Computed values

Within DFT-r2SCAN, Sc4Co3Ir [Pmmm] is found to have a V_zz(Ir) of -7.19 ×10²¹ V/m², an Ir-site field-gradient asymmetry parameter of 0.20, a magnitude of the Ir quadrupole coupling constant of 142 MHz and a highest NQR transition frequency for Ir of 71.4 MHz. AuTeBr8 [P-1] was studied in r2SCAN+rVV10, where its V_zz(Au) equals 3.94 ×10²¹ V/m², its Au-site field-gradient asymmetry parameter equals 0.75, its magnitude of the Au quadrupole coupling constant equals 52.1 MHz and its highest NQR transition frequency for Au equals 28.4 MHz. EuPtAl2Ge [I4mm] was studied in DFT-r2SCAN, where its V_zz(Pt) equals -9.13 ×10²¹ V/m² and its Pt-site field-gradient asymmetry parameter equals 0.03. Within DFT-r2SCAN, La8PtIn2 [C2/m] is found to have a V_zz(Pt) of 28.1 ×10²¹ V/m² and a Pt-site field-gradient asymmetry parameter of 0.52. Within DFT-r2SCAN, KF5 [P-1] is found to have a V_zz(K) of -2.00 ×10²¹ V/m², a K-site field-gradient asymmetry parameter of 0.53, a magnitude of the K quadrupole coupling constant of 2.91 MHz and a highest NQR transition frequency for K of 1.53 MHz. Mn6Co5Pt [Immm] was studied in DFT-r2SCAN, where its V_zz(Pt) equals 2.41 ×10²¹ V/m² and its Pt-site field-gradient asymmetry parameter equals 0.37. Ba3Pt2Sn4 [C2/m] was studied in DFT-r2SCAN, where its V_zz(Pt) equals 20.0 ×10²¹ V/m² and its Pt-site field-gradient asymmetry parameter equals 0.52. PdCuAu2 [P4/mmm] was studied in DFT-r2SCAN, where its V_zz(Au) equals 2.47 ×10²¹ V/m², its Au-site field-gradient asymmetry parameter equals 0.00, its magnitude of the Au quadrupole coupling constant equals 32.7 MHz and its highest NQR transition frequency for Au equals 16.3 MHz. TiCrIr2B2 [P-62m] was studied in DFT-r2SCAN, where its V_zz(Ir) equals 15.2 ×10²¹ V/m², its Ir-site field-gradient asymmetry parameter equals 0.75, its magnitude of the Ir quadrupole coupling constant equals 300 MHz and its highest NQR transition frequency for Ir equals 163 MHz. RhPd4Au [C2/m] was studied in DFT-r2SCAN, where its V_zz(Au) equals -1.25 ×10²¹ V/m², its Au-site field-gradient asymmetry parameter equals 0.07, its magnitude of the Au quadrupole coupling constant equals 16.5 MHz and its highest NQR transition frequency for Au equals 8.27 MHz. YbRuIrGe2 [I-4m2] was studied in DFT-r2SCAN, where its V_zz(Ru) equals 1.45 ×10²¹ V/m², its magnitude of the Ru quadrupole coupling constant equals 16.2 MHz, its highest NQR transition frequency for Ru equals 4.85 MHz, its V_zz(Ir) equals 12.0 ×10²¹ V/m² and its Ir-site field-gradient asymmetry parameter equals 0.00. CaLaPt8B2 [P6/mmm] was studied in DFT-r2SCAN, where its V_zz(B) equals -0.31 ×10²¹ V/m², its magnitude of the B quadrupole coupling constant equals 0.309 MHz and its highest NQR transition frequency for B equals 0.154 MHz. Y2Ni3AuGe4 [P-4m2] was studied in DFT-r2SCAN, where its V_zz(Au) equals -3.18 ×10²¹ V/m², its Au-site field-gradient asymmetry parameter equals 0.00, its magnitude of the Au quadrupole coupling constant equals 42.0 MHz and its highest NQR transition frequency for Au equals 21.0 MHz. Within DFT-r2SCAN, YPt2ZnAl [I-4m2] is found to have a V_zz(Pt) of -23.9 ×10²¹ V/m² and a Pt-site field-gradient asymmetry parameter of 0.07. BiAuO3 [Cmcm] was studied in DFT-r2SCAN, where its V_zz(Au) equals -13.6 ×10²¹ V/m² and its Au-site field-gradient asymmetry parameter equals 0.11. LiAu2Zn2 [C2/m] was studied in DFT-r2SCAN, where its V_zz(Au) equals -8.80 ×10²¹ V/m² and its Au-site field-gradient asymmetry parameter equals 0.04.